Calculated properties

Q: What does PBEsol give for the orthorhombic InNi2Y2(041) surface (Cmmm) (no spin)?
A: The surface energy is 1.31 J/m2.

Task: estimate the r²SCAN result for a neutral O vacancy in cubic SrSnO3 (Pm-3m).
Answer: change of the net moment by a vacancy 0.00 μB

Q: What does r²SCAN give for the rhombohedral Cd4HgTe5(11-23) surface (R3m)?
A: The surface energy is 0.29 J/m2.

Q: What does r2SCAN, against HSE06's band edges give for vanadium replacing aluminum in orthorhombic Al2O5Sn (Cmcm)?
A: The defect's donor level, below the conduction-band bottom is 1.80 eV and the defect's deepest level, from the nearer band edge is 1.93 eV.

Q: What does r²SCAN give for the tetragonal BiO2Zr2(103) surface (I4/mmm)?
A: The work function is 3.52 eV.

Task: estimate the r2SCAN, harmonic result for tetragonal Cu3Ni4Si (I4/mmm).
Answer: lowest optical phonon at Γ (negative if imaginary) by r2SCAN 162 cm⁻¹, highest phonon at Γ without the LO shift by r2SCAN 327 cm⁻¹, lowest phonon among the waves that double the cell (negative if imaginary) by r2SCAN 65 cm⁻¹, most imaginary phonon (negative, or 0 if there is none) by r2SCAN 0 cm⁻¹, top of the phonon spectrum by r2SCAN 345 cm⁻¹ and mean phonon frequency by r2SCAN 208 cm⁻¹

Task: estimate the r2SCAN, against HSE06's band edges result for strontium replacing hafnium (SrHf) in tetragonal HfO4Zr (P-4m2).
Answer: defect's acceptor level, above the valence-band top 1.13 eV and defect's deepest level, from the nearer band edge 1.13 eV

Q: What does r²SCAN give for Ag8Mg3Ga4WF28 (Pm)?
A: The bulk modulus is 52 GPa.

Q: What does PBEsol give for orthorhombic C3Ta2Ti (Immm)?
A: The bulk modulus is 320 GPa.

Q: What does r2SCAN+rVV10 give for monoclinic Al3BN4 (Cm)?
A: The volume is 9.2 Å³/atom.

Q: What does HSE06 give for orthorhombic STe3Zn4 (Pmm2)?
A: The complexity factor of the holes in HSE06 is 1.3, the hole mass in HSE06, in the lightest direction is 0.17 mₑ, the hole mass in HSE06, in the heaviest direction is 1.67 mₑ, the least vertical distance from the holes' band to the next, near its edge, in HSE06 is 0.18 eV, the assured complexity factor of the holes in HSE06 is 1.3 and the assured density-of-states mass of the holes in HSE06 is 0.45 mₑ.

Q: What does r2SCAN+rVV10 give for monoclinic AsInTe3 (P2_1/c)?
A: The volume is 33.5 Å³/atom.